First-principles data

## amorphous Si3N4 with 4.3 NH2 and 4.3 NH per nm², reaction C3H7Cl2Si* + H* → C3H8 + Cl2Si* at a full inhibitor layer of trichloro(propyl)silane (bound by Si(nPr)Cl3 + H* → SiC3H7Cl2* + HCl; 2.6 per nm²), 1.16 nm² cell
r2SCAN+rVV10 results
remark: one patch of a glass that a learned potential made; the slab has a lower form
Bader charge of the reacting N atom at the transition state: -1.83 e
Bader charge of the reacting H atom at the transition state: 0.30 e
Bader charge of the reacting Si atom at the transition state: 3.01 e
Bader charge of the reacting C atom at the transition state: -0.55 e